Computed values

Compound; Symmetry; Method; Result
Cs₃Y₂Cu₃Br₁₂; P1; r2SCAN+rVV10; atomic volume 33.8 A^3/atom
Li₂SnCl₆(101̄2) surface; P3̄1m; r2SCAN+rVV10; surface formation energy 0.17 J/m^2
BaIrB₂; Amm2; r²SCAN; "calculated density 7.60 g/cm3; decomposition energy (negative if stable) 285 meV/atom; cohesive energy (E_coh) 5.63 eV/atom; total DOS at the Fermi energy 0.35 per eV per atom"
Co4Zn5Ge3; P4mm; r²SCAN; "calculated density 7.90 g/cm3; cohesive energy (E_coh) 3.15 eV/atom; total DOS at the Fermi energy 0.363 per eV per atom"
MnNi₄As₂; P4̄2₁m; r²SCAN; computed band gap 0.00 eV
iPrBCl₂ at 100 °C; -; B3LYP-D3(BJ); "transition-structure energy on the oxide substrate 0.21 eV; ΔEr on the oxide surface -0.64 eV"
LaInS₃; Pnma; r²SCAN; compression modulus 80 GPa
ZnBeS₂; I4̄2d; r²SCAN; formation enthalpy -1.09 eV/atom